Computed values

Compound & Symmetry & System & Method & Remark & Result \\
\hline
oxygen vacancy with an added hydrogen atom near the interface of amorphous Al2O3 deposited on β-Ga2O3(-201) & - & 1.4 Å into the amorphous Al2O3 from interface 1 & r2SCAN & one site in one model; not checked against measurements & binding energy Eb referenced to an isolated H atom, positive for a bound state, with the defect charge unchanged at +1 4.03 eV; binding energy (positive if bound) relative to a free H atom (Fermi level at the CBM of β-Ga2O3) 3.69 eV \\
the reaction RuH(PF3)4* → RuH(PF3)3* + PF3* on Al/Ru-terminated RuAl(110) & - & - & harmonic transition-state theory on rev-vdW-DF2 & this method missed its lab check on barriers; a lower path, on which other bonds change too, may exist & 200 °C forward rate constant, log10(k/s⁻¹) 10.0; 300 °C forward rate constant, log10(k/s⁻¹) 10.7; 400 °C forward rate constant, log10(k/s⁻¹) 11.2; log10 of the backward rate constant in site⁻¹ s⁻¹ at 300 °C and unit coverages -0.3 \\
β-Si3N4(0001) with a NH2 coverage of 6.0 nm⁻² and a NH coverage of 6.0 nm⁻² & - & etch step (*N)2(*NH)Si(NH2) + HF(g) + HF(g) → (*N)(*NH)SiF(NH2) + *NH + HF(g) (HF breaking the Si-N back bond (to *N), with a second HF as the proton's relay), 1.50 nm² cell & HSE06-D3(BJ)//r2SCAN+rVV10 & not checked against measurements; a proton is already shared or passed in the adsorbed state & total binding energy of the two co-adsorbed molecules before reaction (negative if bound) -1.44 eV \\
six-coordinate site of α-AlF3(01-12) & - & reaction Al* + F* + CH4(g) → Al(CH3)* + HF(g) at a top Al atom (originally bonded to 6 F), 1.92 nm² cell & RPBE//r2SCAN+rVV10 & not checked against measurements & reaction energy for uptake of the ligand 2.06 eV \\
individual W adatom at the Re(0001) B-step with triangular microfacets & - & - & transition-state theory on RPBE with r2SCAN+rVV10's prefactor & the same calculation in r2SCAN+rVV10 missed its lab check on barriers; the prefactor is assumed, and may be tenfold off & exchange rate per path for step descent at 25 °C 0.0065 s⁻¹; exchange rate per path for step descent at 100 °C 5.4 s⁻¹; exchange rate per path for step descent at 250 °C 11000 s⁻¹; exchange rate per path for step descent at 400 °C 790000 s⁻¹ \\
AlGaSeTe2 monolayer of the α-In2Se3 structure type, stacked Te-Al-Se-Ga-Te upward from the bottom & - & the polar form is the one with its fourfold metal below, in a form with sixfold metals and the middle anion centred (AbCaB), on its own relaxed lattice & r2SCAN & not checked against measurements; the gap closes away from the polar form, so it's sensitive to the k-mesh; the polar form is unstable & total-energy difference E − E(polar) 447.52 meV per 5-atom cell \\
thermal ALD of Rh on Rh(100) from [RhCl(CO)2]2, then O2, then H2 & - & doses: 10 Pa for 2 s then 100 Pa for 10 s then 100 Pa for 10 s, with 5 s purges & a mean-field microkinetic model on optB88-vdW//rev-vdW-DF2 (worse than guessing on published processes) & this model missed its lab check; the model has no sink for the precursor's carbon, so any that stays limits growth; saturation is unsure, as dense layers rebuild the surface & lowest deposition temperature within the ALD window, scanned from 50 to 400 °C 50 °C \\
cubic Y2O3 & Ia-3 & Sb on Y's site, on the Y site with 6 O neighbours at a mean 2.28 Å, net spin 0 μB at charge 0 and 1 μB at charge -1, in a metastable form at charge -1 & HSE06 & one charge is never the lowest (negative U); such energies were too low in their lab check & vertical photoionisation energy for electron release from charge state -1 2.63 eV \\
a-In-Ga-O (cation ratio In:Ga = 1:5) & - & O atom (bonded to 1 In and 3 Ga; to 1 In and 2 Ga without the defect; 3.67 Å from the defect) at interstitial H (charge -1; as a hydroxyl; nearest metals Ga at 2.6 Å, In at 2.7 Å, Ga at 2.8 Å, Ga at 3.1 Å and Ga at 3.2 Å) & HSE06 on r2SCAN geometries & such values missed their lab check; a learned potential made the glass; metals trap two of the electrons, and in HSE06 such forms are almost never as stable as charge +1; includes a lasting rearrangement of the glass & ¹⁷O NMR quadrupolar coupling parameter C_Q -2.26 MHz \\
Ge(001)-(2×1):H surface, apart from the reacting sites & - & reaction Si2H6(g) → SiH3* + SiH3* (dissociative adsorption; SiH3 goes to the Ge atom and SiH3 to the B atom) at the two atoms of one dimer (bare Ge and bare B), 2.56 nm² cell & r2SCAN+rVV10 & not checked against measurements; its electronic state is in doubt & reaction energy ΔE, separated reactants → product -1.75 eV \\
Si (Fd-3m) with Mg on 3.12% of the Si sites (1.5×10²¹ cm⁻³) & - & periodic array of neutral dopants, at the undoped r2SCAN lattice & r2SCAN & not checked against measurements & calculated strain-induced band-gap shift (dopant lattice strain only) 0.028 eV \\
hydroxylated α-Al2O3(0001), with 15.3 bridging OH per nm² & - & ordered monolayer of the aminosilane C10H16F9NSi (O-H* + R-SiMe2(NMe2) → O-SiMe2R* + HNMe2, R = 1H,1H,2H,2H-perfluorohexyl), 3.41 molecules per nm², 2 per cell & rev-vdW-DF2 & this kind of calculation missed its lab check; such tilts were far too large & avg. tail tilt vs. surface normal 15 degrees \\
bare monoclinic ZrO2(-111) & - & ordered monolayer of the carboxylic acid C13H23F3O2 (R-COOH → RCOO* + H*, R = 12,12,12-trifluorododecyl, H* on a surface anion), 4.51 molecules per nm², 2 per cell & rev-vdW-DF2 & - & count of tail torsion angles in the gauche state 0 per cell; average number of molecule–surface bonds 1.5 per molecule; bond length ⟨r(O_mol–Zr_surf)⟩ 2.18 Å \\
hydroxylated MgO(111), with 13.1 bridging OH per nm² & - & surface O atom (bonded to 2 H and 3 Mg; donating an H bond to Cl, donating an H bond to O; 0.2 Å above the adsorbate-free surface's top heavy atom) beside intact adsorbed BCl3, coverage 1.09 per nm² & HSE06 ΔSCF on r2SCAN+rVV10 geometries & its lab check passed, but had no case like this; a bond of the surface opens & O 1s core-level binding energy (CLBE, from the surface's pre-adsorption vacuum level, aligned to one measured peak) 536.28 eV; ΔBE(O 1s) vs. the substrate peak 4.20 eV \\
the reaction Ir(Me-amd)(CO)2* → Ir(CH3NC(CH3)NCH2)(CO)2* + H* on Ir(111) precovered with 11.2 Al per nm² & - & 1.61 nm² cell, Me-amd: N,N'-dimethylacetamidinate & optB88-vdW//rev-vdW-DF2 & the same calculation in rev-vdW-DF2 missed its lab check on clean surfaces' barriers; the barrier may be far too high, as the path may not begin at the reactant's lowest pose; the search may have missed a lower arrangement of the layer; only an estimate, as no saddle converged; it binds differently on the clean surface & change in apparent activation energy relative to the clean surface, both measured from the gas phase 0.09 eV \\
dissociation of adsorbed SiH3Cl into SiH2Cl* and H* on Si-terminated MoSi2(112) (tetragonal phase) bearing 4.0 N(CH3)2 per nm² & - & 1.24 nm² cell & harmonic transition-state theory on rev-vdW-DF2 & this method missed its lab check on clean surfaces' barriers & 200 °C forward rate constant, log10(k/s⁻¹) 4.3; 300 °C forward rate constant, log10(k/s⁻¹) 5.5; 400 °C forward rate constant, log10(k/s⁻¹) 6.4; log10 of the backward rate constant in site⁻¹ s⁻¹ at 300 °C and unit coverages 2.5; log₁₀ of the reaction probability per gas-surface collision at 300 °C, without blocking by the layer -7.4 \\